DFT results

lone Ta ad-atom directly on TiC(100), with no layer in between / transition-state theory on rev-vdW-DF2 with r2SCAN+rVV10's prefactor (remark: the same calculation in r2SCAN+rVV10 missed its lab check on barriers) / Γ_hop per path in the easiest direction at 25 °C: 2.5e-05 s⁻¹ / Γ_hop per path in the easiest direction at 100 °C: 0.082 s⁻¹ / Γ_hop per path in the easiest direction at 250 °C: 840 s⁻¹ / Γ_hop per path in the easiest direction at 400 °C: 140000 s⁻¹
rutile GeO2 (P42/mnm) with a 2.08% Zr fraction on the Ge sublattice (7.5×10²⁰ cm⁻³), periodically doped with neutral impurities, r2SCAN cell parameters from before doping, excluding SOC / r²SCAN (remark: the same calculation in HSE06 missed its lab check) / calculated E_g(doped) − E_g(undoped), taken between host-like band edges: 0.117 eV
gas-phase protolysis TiCpCl3 + HBr → TiCpBrCl2 + HCl / transition-state theory with Eckart tunneling on r2SCAN-D4//ωB97X-D3(BJ) (remark: the same calculation in ωB97M-V missed its lab check on rates) / log₁₀ of the rate coefficient in cm³ molecule⁻¹ s⁻¹ at 100 °C in the high-pressure limit: -20.9 / log₁₀ of the rate coefficient in cm³ molecule⁻¹ s⁻¹ at 200 °C in the high-pressure limit: -19.5 / log₁₀ of the rate coefficient in cm³ molecule⁻¹ s⁻¹ at 300 °C in the high-pressure limit: -18.6 / log₁₀ of the rate coefficient in cm³ molecule⁻¹ s⁻¹ at 400 °C in the high-pressure limit: -17.9
3C-silicon carbide, H-H pair (H_i–H_i), 3C polytype, charge 0, Cs symmetry, local vibrational mode: the 5th highest of 5, in a phonon gap / r²SCAN / mode KE fraction on one C (1.08 Å from defect H): 0.43 / fractional contribution to the mode kinetic energy from the defect's hydrogen closest to carbon: 0.12 / mode KE fraction on one Si (1.47 Å from defect H): 0.03
amorphous In-Zn oxide (In:Zn = 5:1), O atom (bonded to 3 In and 1 Zn; 3.29 Å from the defect) at interstitial H (charge +1; as a hydroxyl; nearest metals In at 2.6 Å, In at 2.7 Å, In at 2.8 Å, In at 2.9 Å and In at 3.0 Å) / r²SCAN (remark: such values missed their lab check; a learned potential made the glass) / ¹⁷O QCC (C_Q): 2.43 MHz / η (EFG): 0.59
TiN (Fm-3m), ordered alloy with Sc on 1 of 8 Ti sites, neutral Ti7ScN8 cell of symmetry Fm-3m / GGA-PBEsol / average lattice parameter a referred to the host unit cell: 4.232 angstrom
a-Ga-Zn-O (cation ratio Ga:Zn = 1:2), O atom (of those within 4 Å) whose 1s level changes most at an O vacancy holding one H (charge +1) / r2SCAN ΔSCF (remark: not checked against measurements; a learned potential made the glass; some sites include a lasting rearrangement of the glass) / 1σ scatter in ΔE_B(O 1s) over 21 sites: 0.34 eV
4H-SiC (P63mc) with Bi on 0.781% of the Si sites (3.8×10²⁰ cm⁻³), periodic array of neutral dopants, site beside 4 C (quasi-cubic), at the undoped r2SCAN lattice, site symmetry 3m, no spin-orbit coupling / LAK on r2SCAN geometries (remark: not checked against measurements) / calculated energy gap of the pure host crystal: 3.008 eV
amorphous In-Ga oxide (In:Ga = 1:1), O atom (of a hydroxyl; neighbours Ga at 1.98 Å (which has 5 O), In at 2.03 Å (4 O); H at 0.990 Å; 0.99 Å from the defect) at interstitial H (charge +1; as a hydroxyl; nearest metals In at 2.4 Å, Ga at 2.4 Å, Ga at 2.5 Å, In at 2.6 Å and In at 3.8 Å), 1 eV broadening, energy scale calibrated to ZnO's measured peak / r2SCAN with a full core hole (remark: not checked against measurements; a learned potential made the glass) / O K-edge absorption cross section at the 1st of 3 peaks: 1.12 Mb / O K-edge XAS peak cross-section (peak 2 of 3): 0.64 Mb / oxygen K-edge X-ray absorption cross section at peak 3 of 3: 0.74 Mb
quartz-type germanium oxide, Y-Si pair (Y_Ge–Si_Ge), charge -1, C1 symmetry, local vibrational mode: the highest of 7, mainly a stretch of O-Si / r²SCAN (remark: the structure may be metastable in r2SCAN) / modal KE fraction (O neighbour, 1.58 Å from defect Si): 0.54 / fraction of the mode's kinetic energy localized on the defect's Si atom: 0.35 / modal KE fraction (O neighbour, 1.64 Å from defect Si): 0.03 / angle between the c axis and the displacement of the defect Si atom: 30 deg
elementary step MoF6* + B* ⟶ MoF5* + BF* on B-precovered Mo(110) at 23.2 B per nm², slab cell with a surface area of 1.12 nm² / r2SCAN+rVV10//rev-vdW-DF2 (remark: this method puts whole depositions too far uphill; a ligand has nearly left the adsorbed molecule) / reaction energy at infinite separation of the adsorbed species: -1.50 eV
(110) surface of α-PdCl2, reaction Pd(PMe3)* + PMe3(g) → Pd(PMe3)2* at a top Pd atom (originally bonded to 4 Cl), 1.55 nm² slab cell / HSE06-D3(BJ)//r2SCAN+rVV10 (remark: not checked against measurements; a state may be metastable) / ligand-uptake reaction energy: -1.67 eV